DFT results

three-coordinated O vacancy next to a pair of La dopants in HfO2 (Δμ(O) = −2 eV) | Our DFT code (r²SCAN, Freysoldt) | thermal ionisation energy of the first trapped electron 1.22 eV | U value of the defect 1.20 eV | Eb 2.65 eV
Y2O3 with a vacant four-coordinated site next to tantalum and magnesium under Δμ(O) = −2 eV conditions | VASP (PBEsol, Makov-Payne) | thermal ionisation energy of the first trapped electron 1.96 eV | first-electron relaxation energy 1.05 eV | U value of the defect 0.495 eV | Eb 0.750 eV
F (CN = 4) neighboring Ge and Sr (ZrO2 host, Δμ(O) = −1 eV) | VASP (HSE06 single points, Freysoldt) | thermal ionisation energy of the first trapped electron 1.14 eV | optical trap energy of the first electron 2.70 eV